Calculated properties

DFT-LDA gives Mg_i⁰ in Cd4Mg2S5Se [Cm] (36-atom supercell) a largest spin moment on one atom of 0.000 μB.
DFT (r2SCAN) predicts that AgCuF6 [R-3] has a volume of 12 Å³ per atom.
DFT (PBEsol) predicts that a neutral Fe vacancy (next to 8 Fe) in Fe5Al3 [Im-3m] (32-atom cell) has a density of states within about 0.4 eV of the Fermi level of 0.892 states/eV per atom, a spin polarisation near the Fermi level of -30.39 %, a net spin moment of the cell of 22.65 μB and a largest spin moment on one atom of 2.292 μB.
HSE06+D3 gives TiSnPtS4Se2 [Cm] a density of 5.572 g/cm³, a mean distance to the nearest neighbour of 2.433 Å, a lattice constant a of 18.14 Å, a lattice constant b of 3.576 Å, a lattice constant c of 5.952 Å and a β of the conventional cell of 90.08 °.
DFT (PBEsol) predicts that Hf2CSe MAX phase has a theoretical band gap of 0.0 eV.
N12 predicts that ZrPtSe2Te2 [P3m1] has a density of states within about 0.4 eV of the Fermi level of 0.348 states/eV per atom.
AM05 predicts that Ag_Ni⁰ (site 3 of 3) in Al8AgNi6Pt [Cmmm] (32-atom supercell) has a density of states within about 0.4 eV of the Fermi level of 0.345 states/eV per atom.
r2SCAN+D3(BJ)-ATM predicts that a (11-20)-oriented surface of Ag2Ba2AsSb [P-6m2] (d_slab = 7.0 Å) has a surface energy of 0.9 J/m².
PBEsol+U gives Bi_S (site 2 of 3) in Zn3HgS4 [Pmn21] (sublattice concentration 1/16) a net spin moment of the cell of 0.997 μB and a largest spin moment on one atom of 0.364 μB.
DFT (r2SCAN) gives Va_Se⁰ (site 2 of 2) in scandium sesquiselenide (Sc2Se3) [C2/c] (30-atom supercell) (remark: doubtful: the moment doesn't fit the electron count, so bands are partly filled on this k-mesh) a net spin moment of the cell of 1.081 μB and a largest spin moment on one atom of 0.128 μB.
hybrid DFT (HSE06) predicts that Te_V in wolframite-type indium orthovanadate [P2/c] (sublattice concentration 1/4) has a theoretical gap between filled and empty levels of 2.104 eV, a net spin moment of the cell of 1 μB and a largest spin moment on one atom of 0.820 μB.
hybrid DFT (HSE06) predicts that an isolated sheet of TiZrSe4 has a theoretical band gap of 0.6 eV.